Calculated properties

| Crystal | Case | Method | Remark | Gallium-71 quadrupolar coupling C_Q [MHz] |
|---|---|---|---|---|
| a-InGaZnO4 model prepared by cooling at 270 K/ps | Ga atom (bonded to 4 O; 2.55 Å from the defect) at interstitial H (charge -1; as H on metal; nearest metals Zn at 1.6 Å, In at 1.8 Å, Ga at 2.5 Å, Zn at 3.0 Å and In at 3.2 Å) | LAK on r2SCAN geometries | such values missed their lab check; a learned potential made the glass; usually not the lowest form at this charge | 18.5 |